Crystal, Symmetry, Functional, Computed band gap [eV]
ZrSnO4, P2/c, HSE06, 5.28
Ga12 Ir1 Y4, #229, r2SCAN, 0.00